Calculations on Sn on Ga's site next to interstitial O in InGaZnO4 (space group P2/m) (Ga and Zn ordered in rows, charge 0, spin 1/2, about C1 symmetry) with PBEsol on HSE06 geometries (remark: this charge is never the stable one) yield a total spin population on the Ga atoms of 0.00 electrons, a total spin population on the In atoms of 0.00 electrons, a total spin population on the O atoms of 0.98 electrons, a total spin population on the Sn atoms of 0.00 electrons and a total spin population on the Zn atoms of 0.01 electrons.

Calculations on a substitutional Si impurity at the N site in wurtzite gallium(III) nitride (charge 0, spin 1/2, about C1 symmetry) with DD-PBE0 on HSE06 geometries yield a total spin population on the Ga atoms of 0.24 electrons, a total spin population on the N atoms of 0.36 electrons and a total spin population on the Si atoms of 0.40 electrons.